[GGA-PBEsol] Hf3GaN in Cmcm: formation energy per atom = -1.11 eV/atom
[N12] trigonal In6N3PAs2 in P31m, trigonal: electronic DOS in a window of about ±0.4 eV centered on the Fermi energy = 0.146 states/eV per atom
[v2-sregTM] monoclinic Ti2Nb2C3 in C2/m, monoclinic: computed E_gap = 0.00 eV
[r2SCAN+rVV10] orthorhombic lead zirconate in Imma, orthorhombic, substitutional Sc on the Zr site, 1 in 6: substitution energy E_sub = 2.15 eV
[GGA-PBEsol] tetragonal Hf2CrSi2 in P4/mbm, tetragonal, substitutional Ti on the Cr site, 1 in 6: substitution energy E_sub = -0.73 eV
[SCAN+rVV10] cubic ZrRhNiIn in F-43m, cubic, neutral vacancy on the Zr sublattice, 32-atom cell, from the pure elements (remark: doubtful: it includes the strain energy of another functional's geometry): E_form = 3.80 eV
[MACE-MPA-0 (machine-learned potential)] hexagonal Sc2ZnAl3 in P6_3/mmc, hexagonal: VRH shear modulus G = 64.64 GPa, aggregate Young's modulus Y (VRH) = 157.0 GPa, single-crystal elastic constant C11 = 180.3 GPa, single-crystal elastic constant C12 = 43.17 GPa, single-crystal elastic constant C13 = 50.17 GPa, single-crystal elastic constant C33 = 176.3 GPa
[HSE] Mo2Al in P-3m1, neutral Al-on-Mo antisite, 27-atom cell, Al-rich (remark: doubtful: it includes the strain energy of another functional's geometry): E_form = -0.25 eV
[LAK] cubic pyrochlore scandium pyrogermanate (remark: doubtful: it includes the strain energy of another functional's geometry): formation energy per atom = -2.86 eV/atom
[HSE] Ni3Fe in R-3m, (11-20) surface, 4.9 Å film (remark: doubtful: it includes the strain energy of another functional's geometry): specific surface energy = 1.75 J m⁻²
[EAM (force field)] orthorhombic Ta3W3Mo2 in Immm, orthorhombic, (1 0 0) slab, 8.0 Å film: specific surface energy = 2.63 J m⁻²
[GGA-PBEsol] monoclinic B4PAs2Sb in Cm, monoclinic, neutral vacancy on the B sublattice (next to 1 As, 2 P and 1 Sb), 48-atom cell: computed widest gap in the density of states around EF = 0.298 eV, computed highest occupied to lowest unoccupied eigenvalue gap = 0.000 eV
[r²SCAN] orthorhombic MgZr3N in Cmcm, orthorhombic, substitutional Ti on the Zr site (15-fold site), 1 in 18: electronic DOS in a window of about ±0.4 eV centered on the Fermi energy = 0.613 states/eV per atom
[CAM-B3LYP] orthorhombic magnesium aluminate in Cmcm, orthorhombic, substitutional Nb on the Mg site, 1 in 10: computed highest occupied to lowest unoccupied eigenvalue gap = 4.976 eV, total magnetization of the cell = 1 μ_B, maximum local spin moment = 0.611 μ_B
[r²SCAN] orthorhombic Ag3PSe4 in Pmn2_1, orthorhombic, substitutional Ru on the P site, 1 in 4: substitution energy E_sub = 0.92 eV
[PET-OMAD-S (machine-learned potential)] monoclinic YScTe3 in P2_1/m, monoclinic, (0 1 0) slab, 8.4 Å film: specific surface energy = 0.53 J m⁻²
[GGA-PBEsol] CoNi in I41/amd, Pt substituting for Co, 1 in 16: substitution energy E_sub = -0.14 eV
[r²SCAN] tetragonal Ga4AlAs5 in I-4m2, tetragonal, substitutional Ge on the As site (site 1 of 3), 1 in 15: computed widest gap in the density of states around EF = 1.112 eV, computed highest occupied to lowest unoccupied eigenvalue gap = 0.000 eV [experiment: Al0.2Ga0.8As (alloy, F-43m): band gap 1.76 eV (film, low temperature, -400 mV bias, photocurrent onset)]
[DFT-LDA] monoclinic Rb2TcCl2I4 in C2/m, monoclinic, (1 1 0) slab, 6.1 Å film: electronic DOS in a window of about ±0.2 eV centered on the Fermi energy = 1.570 states/eV per atom
[PBEsol+DMFT] tetragonal CrFe5Al4 in P4/mmm, tetragonal: largest persistent d-electron local moment in the paramagnet = 0.587 μ_B, maximum short-time (τ = 0) d-shell moment = 2.004 μ_B
[DFT-LDA] hexagonal Zr5BSn3 in P6_3/mcm, hexagonal, substitutional Bi on the Sn site, 1 in 12: electronic DOS in a window of about ±0.4 eV centered on the Fermi energy = 0.607 states/eV per atom
[GGA-PBEsol] BiAsSe3, neutral vacancy on the Se sublattice (next to 3 As) in a sheet, 45-atom cell: workfunction = 4.55 eV
[r2SCAN+D3(BJ)-ATM+SOC] La5Y3S8 in R-3m, neutral Y vacancy, 32-atom cell, from the pure elements (remark: doubtful: it includes the strain energy of another functional's geometry): E_form = 2.19 eV
[HSE] SrB2PbO6 in R-3, neutral O vacancy, 40-atom cell (remark: doubtful): computed widest gap in the density of states around EF = 2.469 eV
[HSE06+D3(BJ)] trigonal Hf4PtSe6Te4 in P3m1, trigonal, neutral vacancy on the Hf sublattice (site 4 of 4), 45-atom cell, from the pure elements (remark: doubtful: it includes the strain energy of another functional's geometry): E_form = 5.39 eV
[r²SCAN] stannite copper cadmium tin selenide, substitutional Cr on the Sn site, 1 in 4: lattice constant a = 5.824 Å, cell parameter along the c axis = 11.35 Å, average distance from the impurity site to the 4 nearest atoms = 2.398 Å, relative variation of the volume per atom = -2.025 %
[DFT-LDA] triclinic PbSnSTe in P-1, triclinic, neutral H interstitial defect, 32-atom cell, from the pure elements (remark: doubtful: it includes the strain energy of another functional's geometry): E_form = 0.39 eV
[r²SCAN] tetragonal Ce2Pt5RhB2 in I4/mmm, tetragonal (remark: doubtful: it includes the strain energy of another functional's geometry): formation energy per atom = -0.67 eV/atom
[DFT-LDA] rhombohedral Mg2Ni3B in R-3m, rhombohedral: electronic DOS in a window of about ±0.4 eV centered on the Fermi energy = 0.486 states/eV per atom
[r²SCAN] hexagonal Al3AsSb2 in P6_3mc, hexagonal, (10-10) slab, 11.0 Å film: EA = 3.95 eV
[vdW-DF-C09] tetragonal SbH4Br in P4/nmm, tetragonal: VRH shear modulus G = 12.11 GPa, aggregate Young's modulus Y (VRH) = 31.29 GPa, single-crystal elastic constant C11 = 40.81 GPa, single-crystal elastic constant C12 = 9.95 GPa, single-crystal elastic constant C13 = 21.66 GPa, single-crystal elastic constant C33 = 40.47 GPa
[r²SCAN] orthorhombic Na4CuAgCl6 in Cmmm, orthorhombic (remark: doubtful): harmonic mean of the directional hole effective masses = 2.430 m_e